{"formula": "GaGeNb", "sg": "Fdd2", "xc": "r2SCAN", "net moment [μB/atom]": 0.00}
{"formula": "Br2IRb", "sg": "R-3m", "xc": "rev-vdW-DF2", "net moment [μB/atom]": 0.00}
{"formula": "In2Sr", "sg": "P6_3/mmc", "xc": "r2SCAN+rVV10", "net moment [μB/atom]": 0.00}
{"formula": "Si2N2ICl", "sg": "Pc", "xc": "r2SCAN+rVV10", "net moment [μB/atom]": 0.00}
{"formula": "Cu3LiO8Sn3", "sg": "R-3m", "xc": "r2SCAN", "net moment [μB/atom]": 0.00}
{"formula": "Ba(SCN)2", "sg": "P-4m2", "xc": "r2SCAN", "net moment [μB/atom]": 0.00}
{"formula": "BiIMgSe2", "sg": "C2/m", "xc": "r2SCAN+rVV10", "net moment [μB/atom]": 0.00}
{"formula": "Bi5KTi3", "sg": "P6/mmm", "xc": "r2SCAN+rVV10", "net moment [μB/atom]": 0.00}
{"formula": "Be4CaSi4Y", "sg": "P4/mmm", "xc": "r2SCAN", "net moment [μB/atom]": 0.00}
{"formula": "CaS2Y", "sg": "R-3m", "xc": "r2SCAN+rVV10", "net moment [μB/atom]": 0.00}
{"formula": "La4H11", "sg": "I4/mmm", "xc": "r2SCAN+rVV10", "net moment [μB/atom]": 0.00}
{"formula": "CsCu2Si", "sg": "R-3m", "xc": "r2SCAN", "net moment [μB/atom]": 0.00}
{"formula": "Pb2Pd", "sg": "Fm-3m", "xc": "r2SCAN", "net moment [μB/atom]": 0.00}
{"formula": "F2Li3Na3Te2", "sg": "R-3m", "xc": "HSE06+D3", "net moment [μB/atom]": 0.00}
{"formula": "LaPdSb2", "sg": "P4/nmm", "xc": "r2SCAN+rVV10", "net moment [μB/atom]": 0.00}
{"formula": "Cs2F6Po", "sg": "P-3m1", "xc": "r2SCAN", "net moment [μB/atom]": 0.00}
{"formula": "GaMg3N3", "sg": "R3m", "xc": "HSE06", "net moment [μB/atom]": 0.00}
{"formula": "BeCl4Na2", "sg": "Pmn2_1", "xc": "r2SCAN", "net moment [μB/atom]": 0.00}
{"formula": "CsIrS2", "sg": "P-3m1", "xc": "PBE", "net moment [μB/atom]": 0.00}
{"formula": "Ga2I4Sr", "sg": "I4/mmm", "xc": "r2SCAN+rVV10", "net moment [μB/atom]": 0.00}
{"formula": "HgSe4Zn3", "sg": "I-42m", "xc": "r2SCAN", "net moment [μB/atom]": 0.00}
{"formula": "Br3Cl5NaNb", "sg": "P1", "xc": "optB86b-vdW", "net moment [μB/atom]": 0.00}
{"formula": "AgBr2Cu", "sg": "P-4m2", "xc": "r2SCAN", "net moment [μB/atom]": 0.00}
{"formula": "Ca3K9Rh4Si4", "sg": "P4/nmm", "xc": "r2SCAN", "net moment [μB/atom]": 0.00}
{"formula": "AuSb6Sn3", "sg": "R-3m", "xc": "PBEsol", "net moment [μB/atom]": 0.00}
{"formula": "Bi2Po2SnTe2", "sg": "R-3m", "xc": "r2SCAN+rVV10", "net moment [μB/atom]": 0.00}
{"formula": "F3Gd2N", "sg": "P-4m2", "xc": "r2SCAN", "net moment [μB/atom]": 0.00}
{"formula": "AlBa2LaO5", "sg": "Fmmm", "xc": "r2SCAN", "net moment [μB/atom]": 0.00}
{"formula": "full-Heusler GaRu2Ta", "xc": "PBEsol", "net moment [μB/atom]": 0.00}
{"formula": "Ga2GeO5", "sg": "C2/m", "xc": "r2SCAN", "net moment [μB/atom]": 0.00}
{"formula": "CNRb", "sg": "Pmmn", "xc": "r2SCAN+rVV10", "net moment [μB/atom]": 0.00}
{"formula": "AgPt", "sg": "P4/mmm", "xc": "r2SCAN", "net moment [μB/atom]": 0.00}